Simulation summary

PBE predicts that the (111) surface plane of Pa-Np compound Pa3Np [Pm-3m] has a surface energy of 1.51 J m-2.

r2SCAN gives the Ba2PPt2Si(001) surface [P21] a surface energy of 0.82 J m-2.

r²SCAN+rVV10 gives the (100) surface of BaNiN [P42/mmc] (another cut) a surface energy of 1.21 J m-2.

r2SCAN gives the (101) surface plane of nickel(IV) oxide (NiO2) [Pnnm] (spin-restricted) a surface energy of 1.67 J m-2.

r2SCAN gives the Ge3SSb2Ti3(001) surface [Cmme] a surface energy of 0.61 J m-2.

r2SCAN predicts that the (111) surface of CsCl-type MgPd [Pm-3m] has a surface energy of 1.41 J m-2.

PBE predicts that the (110) surface of CsCl-type LaCd [Pm-3m] has a surface energy of 0.71 J m-2.

r2SCAN predicts that the (11-21) surface plane of CeRh3B2 (cerium rhodium boride) [P6/mmm] has a surface energy of 1.86 J m-2.

r²SCAN+rVV10 predicts that the (112) surface of ThSi2 [I41/amd] has a surface energy of 1.12 J m-2.

r²SCAN+rVV10 gives the Hg4LiPo5(110) surface [I-4] a surface energy of 0.22 J m-2.

r²SCAN+rVV10 gives the (111) surface of Sr3Ir4Sn4 [I-43m] a surface energy of 1.37 J m-2.

r²SCAN+rVV10 gives the (011) surface of LiCN [Pnma] a surface energy of 0.23 J m-2.

PBE gives the (101) surface plane of ThNi2Si2 (thorium nickel silicide) [I4/mmm] (spin-restricted) a surface energy of 1.72 J m-2.

r2SCAN predicts that the (0001) surface plane of actinium sesquioxide (Ac2O3) [P-3m1] has a surface energy of 0.82 J m-2.

r2SCAN gives the (10-1) surface plane of palladium diphosphide (PdP2) [C2/c] a surface energy of 1.29 J m-2.

r²SCAN+rVV10 gives the (110) surface plane of Th-Bi compound ThBi2 [P4/nmm] a surface energy of 0.92 J m-2.

r²SCAN+rVV10 gives the AsSZr(001) surface [P4/nmm] a surface energy of 0.75 J m-2.

PBE gives the (11-21) surface plane of La-Ir-Sn compound LaIrSn [P-62m] a surface energy of 0.95 J m-2.

r2SCAN gives the (111) surface plane of BaPbP (barium lead phosphide) [P4/nmm] a surface energy of 0.43 J m-2.

r2SCAN gives the (001) surface plane of SrRe2P2 (strontium rhenium phosphide) [I4/mmm] (a different cut) a surface energy of 1.01 J m-2.

r2SCAN gives the (110) surface plane of BaPdP (barium palladium phosphide) [P21/c] a surface energy of 0.74 J m-2.

r2SCAN gives the (11-1) surface plane of lithium metahafnate (Li2HfO3) [C2/c] a surface energy of 1.22 J m-2.

r²SCAN+rVV10 gives the (211) surface of Mo2N [I41/amd] a surface energy of 2.77 J m-2.

r²SCAN+rVV10 gives the (110) surface of Ga4Si [F-43m] a surface energy of 0.50 J m-2.